Simulation summary

Within r²SCAN with HSE06 band edges, an O interstitial in monoclinic Cd3As2O8 (P2_1/c) is found to have a no. of unpaired e⁻ (charge +2) of 0.00, a no. of unpaired e⁻ (charge +1) of 1, a no. of unpaired e⁻ (charge 0) of 0.00, a no. of unpaired e⁻ (charge -1) of 1 and a no. of unpaired e⁻ (charge -2) of 0.00.

The Hf-Zn pair (Hf_{Al}–Zn_{Al}) in α-Al2O3 (R-3c) was studied in PBE0, where its (+/2+) level relative to the valence band maximum equals 0.61 eV, its (0/+) level relative to the valence band maximum equals 0.75 eV and its (−/0) level relative to the valence band maximum equals 7.72 eV.

Within r2SCAN, the (0001) surface of Ca2LaCu6 (P6/mmm) (ending in 6 Cu over Ca2La) is found to have a work function of 4.40 eV.

The Sn-vacancy pair (Sn_{Ga}–Va_{As}) in ZB GaAs was studied in HSE06 (remark: Sn_Ga–v_As can rearrange into a lower defect), where its (0/2+) level relative to the valence band maximum equals 0.63 eV and its (0/2+) level's depth below the conduction band minimum equals 0.72 eV.

Within r2SCAN, Ni migration by the interstitial mechanism in Sc2O3 (Ia-3) (bixbyite, charge 0) is found to have a 3D migration energy barrier Em of 0.81 eV.

Within r2SCAN, triclinic V4La11O26 (P-1) is found to have a shortest V–O distance of 1.69 Å and a shortest La–O distance of 2.29 Å.

Within r2SCAN, Ge_{i} migration in zincblende AlAs (neutral) is found to have a 3D migration energy barrier Em of 0.68 eV.

Within r²SCAN+rVV10 with HSE06 band edges, a vacant Br site in monoclinic Rb3Sb2Br9 (P2_1/c) (site 4e at 0.18 0.7 0.61) is found to have a no. of unpaired e⁻ (charge +1) of 0.00, a no. of unpaired e⁻ (charge 0) of 1 and a no. of unpaired e⁻ (charge -1) of 0.00.

The S-S pair (S_{O}–S_{O}) in monoclinic HfO2 (P2_1/c) was studied in r2SCAN (remark: the host may rearrange around S_O–S_O(+8); S_O–S_O(+8) may not be converged; S_O–S_O(+6) may not be converged; the host may rearrange around S_O–S_O(+6); a level of S_O–S_O may be missing), where its (6+/8+) level relative to the valence band maximum equals -0.09 eV.

Within r2SCAN, a (001) slab of tetragonal SnGaAu2La (P4/nmm) (terminated by half a layer of Au over Sn) is found to have a work function of 4.36 eV.

Within r2SCAN, a (101) slab of orthorhombic Rh3ErSi2 (Imma) (terminated by half a layer of Rh over 2 Si) is found to have an E_surf of 1.92 J/m².

A (010) slab of marcasite LiO2 (terminated by O over Li) was studied in r2SCAN, where its Δz of surface O (positive away from the slab center) equals 0.02 Å.

Within r2SCAN, a (001) slab of tetragonal Al4Co5Ge (P4/mmm) (terminated by half a layer of Ge over Co) is found to have an isotropic surface stress f (tensile positive) of 5.0 N/m.

Within r2SCAN, a (010) slab of monoclinic Pt2Sr3O6 (C2/c) (terminated by Sr2O2 over Sr) is found to have a Δz of surface Sr (positive away from the slab center) of -0.14 Å and a Δz of surface O (positive away from the slab center) of 0.00 Å.

The Fe-P pair (Fe_{Ga}–P_{N}) in wurtzite GaN was studied in HSE06 (remark: shallow levels aren't counted), where its most positive stable charge state equals 1 e and its q_min (most negative stable charge) equals -1 e.

rhombohedral PtSe2 (R-3m) was studied in r²SCAN+rVV10, where its exfoliation energy per unit area equals 21.1 meV/Å², its energy cost per atom of exfoliating a layer equals 84 meV atom⁻¹ and its exfoliation energy for a more favorable stacking order equals 22.2 meV/Å².